Formula & Case & Method & Remark & (+2/+1) charge transition level above the Si VBM [eV] \\
\hline
Si vacancy near the SiO₂/Si(001) interface (model 3) & site with 4 bonded Si neighbours, 4.8 Å into Si from interface 2 & HISS & one site in one model; one charge is only metastable; a nearby site is lower; a lower state of another sort isn't counted; not converged with the cell's size; the same calculation in HSE06 missed its lab check & -0.14 \\